bare (0001) face of ruthenium, reaction HfCp(NMe2)3 → C11H22HfN3* + H* (by C-H scission; HfCp(NMe2)3 = (cyclopentadienyl)tris(dimethylamido)hafnium) at a full inhibitor layer of bis(dimethylamino)dimethylsilane (bound by SiMe2(NMe2)2 → SiC6H17N2* + ½ H2; 1.9 per nm²), 1.57 nm² cell by r2SCAN+rVV10 (remark: not checked against measurements; the inhibitors move aside, over an unknown barrier) → reaction energy before product desorption, relative to the separated reactants -0.45 eV
wet-chemical scission of the zirconium silicate model compound Zr(OH)<sub>3</sub>–OSi(OH)<sub>3</sub> at its Zr–O linkage by HF combined with H<sub>3</sub>O⁺ in aqueous medium, 3 further explicit waters, etchant at 1 mol/L, its parts already together, a path on which the metal first binds the new group by ωB97M-V/C-PCM//B3LYP-D4 (remark: this method missed its lab check; the metal has fewer neighbors than in many solids, so may react far more easily than its film; the metal may hold too few waters; ωB97M-V's barriers on metals are below measured ones; forms with a further bridge, which can be much lower, were left out) → ΔG‡ at 25 °C (maximum rise in G from the reactants or any prior minimum) 90.4 kJ mol⁻¹, log10 k (Eyring, per bond, k in s⁻¹, 25 °C, 1 M preassociated etchant) -3.0
gaseous InH3(NH3)⁻, doublet, in loosely held pieces, anion of: amminetrihydridoindium by ωB97X-D3(BJ) → minimum interatomic separation between In and H 1.789 angstrom, d(In–N) 3.774 angstrom
amorphous Al<sub>2</sub>O<sub>3</sub> with 7.2×10¹⁴ OH/cm², MoCl5 adsorbed on a full inhibitor layer of phenol (bound by phenol + OH* → C6H5O* + H2O; 3.6 per nm²), 1.11 nm² cell by optB88-vdW//r2SCAN+rVV10 (remark: not checked against measurements; one patch of a glass that a learned potential made; the slab has a lower form) → molecular adsorption energy (negative if bound) -0.86 eV
clean TiN(100), inhibitor layer of bis(dimethylamino)dimethylsilane (bound by SiMe2(NMe2)2 → SiC4H12N* + C2H6N*), 1.78 nm² cell by r2SCAN+rVV10 (remark: this method missed its lab check on layers' densities and losses) → number of molecules per unit area at saturation (until sites run out or further molecules gain over 0.5 eV less than the first) 1.1 molecules per nm²
TaSi<sub>2</sub> (#180), randomly distributed substitutional Ta on Si sites, 12.2 per 100 lattice sites, or 18% of the Si sites by LDA on PBEsol geometries → g(E<sub>F</sub>), electronic density of states per atom at the Fermi level 0.42 states/(eV atom)
tetragonal (P42/nmc) Hf<sub>0.5</sub>Zr<sub>0.5</sub>O<sub>2</sub> co-doped with La on 3.12% and Al on 3.12% of the cation sites, with compensating vacancies on 1.56% of the O sites, stress-free, one quasi-random Hf15Zr15LaAlO63 cell by DFT-PBEsol (remark: not checked against measurements; the tetragonal cell is distorted, and is tetragonal only on average) → min(a<sub>pc</sub>, b<sub>pc</sub>, c<sub>pc</sub>) 5.083 angstrom, intermediate edge length of the pseudocubic cell 5.103 angstrom, longest pseudocubic axis 5.118 angstrom
Hf(NEtMe)4 adsorbed on bare CoSi2(111), ending in a Si-Co-Si trilayer, coverage 0.91 per nm², intact by r2SCAN+rVV10 (remark: not checked against measurements) → adsorbate binding energy E<sub>b</sub> (more negative = stronger binding) -3.65 eV
YPt<sub>2</sub>Si<sub>2</sub> (#129), r2SCAN structure by DFT-HSE06 → areal ballistic conductance for transport normal to the (001) plane 0.435 ×10¹⁵ S/m², areal ballistic conductance for transport normal to the (100) plane 0.687 ×10¹⁵ S/m², areal ballistic conductance for transport normal to the (110) plane 0.675 ×10¹⁵ S/m², areal ballistic conductance for transport normal to the (101) plane 0.656 ×10¹⁵ S/m², areal ballistic conductance for transport normal to the (111) plane 0.657 ×10¹⁵ S/m²
substitutional F at the Rh site 4.3 Å below the Al/Rh-terminated RhAl(110) surface by r2SCAN+rVV10 on rescaled rev-vdW-DF2 geometries (remark: the same calculation in rev-vdW-DF2 missed its lab check on pure metals) → formation energy of substitutional F on the Rh site relative to HF(g) − 1/2 H<sub>2</sub>(g) and Rh(s) 3.36 eV
TaNF<sub>4</sub>(ads) → TaNF<sub>3</sub>(ads) + F(ads) on ε-TaN(10-11) (N termination) by r2SCAN+rVV10//rev-vdW-DF2 (remark: the same calculation in rev-vdW-DF2 missed its lab check) → intrinsic activation energy of the surface step, from the adsorbed reactant 0.26 eV
one additional H atom incorporated in an amorphous TaN matrix, in one cell, at the highest saddle of the easiest endless path, with nearby atoms N 1.31, Ta 1.90, Ta 2.38 Å away by DFT-r2SCAN (remark: a learned potential made the glass) → q<sub>Bader</sub>(H) 0.01 e, approximate volume change per added H atom -1.2 Å3, maximum host-atom displacement d<sub>max</sub> (found for nitrogen) 0.22 angstrom
In-Ga-Zn oxide (amorphous, 3:1:1 metal atomic ratio), O atom (neighbours Ga at 1.85 Å (which has 4 O), Ga at 2.02 Å (5 O), In at 2.04 Å (4 O); 2.77 Å from the defect) at interstitial H (charge -1; as H on metal; nearest metals In at 1.8 Å, In at 2.2 Å, Ga at 2.6 Å, In at 2.8 Å and In at 3.4 Å) by LAK on r2SCAN geometries (remark: such values missed their lab check; a learned potential made the glass; usually not the lowest form at this charge; includes a lasting rearrangement of the glass) → C_Q(¹⁷O) 4.59 MHz, EFG asymmetry parameter η 0.34
ZnO, complex of an O vacancy defect and H in an interstitial position, charge +1, atom: Zn with 3 O at 1.91 Å, 2.3 Å from the defect by HSE06 ΔSCF on r2SCAN geometries (remark: such values missed their lab check, which had only other elements; the H fills the vacancy) → Zn 2p core-electron binding energy shift (ΔCEBE) relative to the pristine lattice 1.23 eV
amorphous ternary oxide containing indium and gallium in a mole ratio of 1 to 1, O atom (bonded to 3 Ga; 2.46 Å from the defect) at an O vacancy holding one H (charge +1; as H on metal; the missing O was bonded to 2 In and 2 Ga; nearest metals In at 2.2 Å, Ga at 2.4 Å, Ga at 2.4 Å, In at 2.8 Å and Ga at 3.4 Å) by DFT-r2SCAN (remark: not checked against measurements; a learned potential made the glass; without the cell's charged background, about 0.2 eV higher per unit of positive charge; with the core hole its sign may differ) → initial-state chemical shift of the O 1s binding energy from its mean in the defect-free film 0.07 eV, defect-induced initial-state shift in the O 1s binding energy of the same atom -0.01 eV
wurtzite AlN with In on 50% of the cation sites, stress-free, one quasi-random Al24In24N48 cell by DFT-HSE06 (remark: this method missed its lab check) → calculated band gap (counting any defect levels) 2.48 eV
C dangling bond (backed by three Si) near the interface of nitrided SiO2 on 4H-SiC(11-20), 0.7 Å into the 4H-SiC from interface 2, total charge 0, reaction: C• + H2 → C-H + H by DFT-HSE06 (remark: one path at one site in one model; this method missed its lab check) → forward barrier height 0.56 eV, reverse barrier 0.51 eV, reaction energy ΔE<sub>r</sub> (E<sub>FS</sub> − E<sub>IS</sub>) 0.05 eV
HCOOH on 1 ML H-capped Si(110) (one H atop each top Si), coverage 0.80 per nm², reacted: CH3O2 (with H from the surface, on Si) by HSE06-D3//r2SCAN+rVV10 (remark: not checked against measurements; other products may be lower) → reactive chemisorption energy, gas-phase reference (negative = exothermic) -1.10 eV
alpha-quartz SiO2 (P3221), Pt on Si's site, charge 0, spin 1, about C2 symmetry, nucleus: Si with 4 O at 1.61 to 1.63 Å, 3.17 Å from the atom with the most spin, mean of 2 alike by r2SCAN on HSE06 geometries (remark: the isotropic part lacks core polarization) → isotropic part of the ²⁹Si hyperfine tensor 5.43 MHz, anisotropic part b of the silicon-29 hyperfine interaction (where A∥ = a + 2b) -0.31 MHz
dissociation of an isolated ZrCl(NH<sub>2</sub>) molecule into Zr(NH<sub>2</sub>) and Cl⁻ upon capture of a free electron by r2SCAN-D4//ωB97X-D3(BJ) (remark: not checked against measurements; a ground state's spin is unsure) → 0 K thermochemical threshold energy 1.84 eV
GaN, Pd dopant on a Ga site, in its lowest form at each charge by DFT-r2SCAN (remark: not checked against measurements) → defect relaxation volume in charge state -1 at E<sub>F</sub> = E<sub>VBM</sub> 6.5 Å3, Ω<sub>rel</sub> for q = -1 with E<sub>F</sub> at the conduction-band minimum 0.8 Å3, ∂E^f/∂ε<sub>biax</sub>, (001) plane, tensile ε > 0, q = -1, E<sub>F</sub> = VBM -113 meV/%, rate of change of the formation energy with uniaxial-stress tensile strain along [100], q = -1, Fermi energy at the valence band edge, lowest value over orientations -51 meV/%, max ∂E<sub>form</sub>/∂ε for [100] uniaxial stress, tension positive, maximum taken over orientations, charge state q = -1, ε<sub>F</sub> = VBM -32 meV/%
an O vacancy near the interface of amorphous Al2O3 on amorphous SiO2, 1.7 Å into the amorphous SiO2 from interface 1, at a site bonded to 2 Si by DFT-HSE06 (remark: one site in one model; a metastable level; not converged with the cell's size; this method missed its lab check) → +2/+1 trap level above the valence band edge of amorphous Al<sub>2</sub>O<sub>3</sub> 3.09 eV, CTL (+2/+1) depth below the a-Al<sub>2</sub>O<sub>3</sub> CBM 2.35 eV, +2/+1 trap level above the valence band edge of amorphous SiO<sub>2</sub> 3.61 eV, CTL (+2/+1) depth below the a-SiO<sub>2</sub> CBM 3.87 eV
a-InGaZnO<sub>4</sub> at a low density of 5.53 g/cm³, O atom (bonded to 3 Ga; 2.82 Å from the defect) at an O vacancy holding one H (charge -1; as H on metal; the missing O was bonded to 3 In and 1 Ga; nearest metals Ga at 1.9 Å, In at 2.6 Å, In at 2.7 Å, In at 3.1 Å and Ga at 3.2 Å) by HSE06 on r2SCAN geometries (remark: such values missed their lab check; a learned potential made the glass; metals trap two of the electrons, and in HSE06 such forms are almost never as stable as charge +1; includes a lasting rearrangement of the glass) → C_Q(¹⁷O) 6.00 MHz
dissociative electron attachment to gas-phase GaCl(OH<sub>2</sub>) giving Ga(OH<sub>2</sub>)⁻ (a weakly bound complex of fragments) + Cl by PBE0-D3(BJ)//ωB97X-D3(BJ) (remark: not checked against measurements) → 0 K thermochemical threshold energy 4.29 eV
amorphous ternary oxide containing indium and zinc in a mole ratio of 1 to 3, Zn atom (neighbours O at 1.88, 1.95 and 2.03 Å; nearest metal Zn at 2.69 Å; 1.72 Å from the defect) with the most spin in its sphere at an O vacancy (charge +1; the missing O was bonded to 4 Zn; nearest metals Zn at 1.7 Å, Zn at 2.0 Å, Zn at 2.4 Å, Zn at 2.5 Å and Zn at 3.4 Å) by DFT-r2SCAN (remark: not checked against measurements; a learned potential made the glass; the isotropic part lacks core polarization; this form is never the stable one in HSE06) → ⁶⁷Zn Fermi contact coupling constant 228 MHz, zinc-67 principal hyperfine parameter A of smallest magnitude 216 MHz, ⁶⁷Zn hyperfine tensor eigenvalue of second-largest magnitude 220 MHz, ⁶⁷Zn hyperfine principal value (largest in magnitude) 248 MHz
the gas-phase dissociative electron attachment e⁻ + SnH2Me → SnH2⁻ + CH3 by ωB97M-V//ωB97X-D3(BJ) (remark: not checked against measurements) → 0 K thermochemical threshold energy 0.59 eV
CH<sub>3</sub>NCH(ads) → CH<sub>3</sub>NC(ads) + H(ads) on the Cu(111) surface by harmonic transition-state theory on optB88-vdW//rev-vdW-DF2 (remark: the same calculation in rev-vdW-DF2 missed its lab check on barriers) → log10 k<sub>f</sub>(200 °C) in s⁻¹ 4.8, log10 k<sub>f</sub>(300 °C) in s⁻¹ 6.4, log10 k<sub>f</sub>(400 °C) in s⁻¹ 7.5, 300 °C reverse rate constant per site at unit coverages, log10(k/s⁻¹) 5.3
hydroxylated m-HfO<sub>2</sub>(-111) with 2.3 terminal and 2.3 bridging OH groups per nm², band of the symmetric C-H stretch of CH3 bonded to C (one mode per cell) at the reacting site after the step OH* + EtSH → SEt* + H2O, 1.3 nm² cell by rev-vdW-DF2 (remark: such values missed their lab check in r2SCAN+rVV10; the product may have lower forms) → harmonic vibrational frequency 2929 cm^-1
solid Fe(C4H6)(CO)3 (C4H6 has SMILES C=CC=C), molecular crystal, space group P212121 by r2SCAN-D4//rev-vdW-DF2 (remark: the same calculation in rev-vdW-DF2 missed its lab check on differences between like compounds) → static sublimation energy without vibrational contributions 68.8 kJ mol⁻¹, latent heat of sublimation at 298 K 63.4 kJ mol⁻¹, ΔE<sub>disp</sub> (D4 part of the static sublimation energy) 38.9 kJ mol⁻¹
an isolated pair of neutral He and B atoms, lowest electronic state found, classical scattering by the repulsive part of the potential, by centre-of-mass energy by scalar-relativistic Hartree-Fock (remark: not checked against measurements) → diffusion cross-section Q⁽¹⁾ at E = 100 eV 0.568 Å², diffusion cross-section Q⁽¹⁾ at E = 300 eV 0.223 Å², diffusion cross-section Q⁽¹⁾ at E = 1000 eV 0.0550 Å²
boron at the coincidence-lattice interface of ruthenium (0001) with the nitrogen-terminated (111) face of TiN, one solute atom per 1.01 nm², matched at 16:13 surface cells, rotated by 13.9°, TiN strained by 0.3% and 0.3% by DFT-r2SCAN (remark: not checked against measurements; an idealized interface, with no sites tried inside the TiN) → impurity segregation energy at the preferred site with respect to an interstitial position in bulk Ru (negative = exothermic) -0.70 eV
amorphous In-Zn oxide (In:Zn = 2:1), Zn atom (neighbours O at 1.93, 1.94 and 2.02 Å; H at 1.56 Å; nearest metal Zn at 2.75 Å; 1.56 Å from the defect) at an O vacancy holding one H (charge -1; as H on metal; the missing O was bonded to 3 In and 1 Zn; nearest metals In at 1.8 Å, In at 2.0 Å, Zn at 2.1 Å, In at 3.2 Å and In at 3.4 Å) by DFT-r2SCAN (remark: not checked against measurements; a learned potential made the glass; it may ionize in a larger cell; metals trap two of the electrons, and in HSE06 such forms are almost never as stable as charge +1; includes a lasting rearrangement of the glass; without the cell's charged background, about 0.2 eV higher per unit of positive charge; with the core hole its sign may differ) → initial-state chemical shift of the Zn 1s binding energy from its mean in the defect-free film 0.78 eV, defect-induced initial-state shift in the Zn 1s binding energy of the same atom 0.61 eV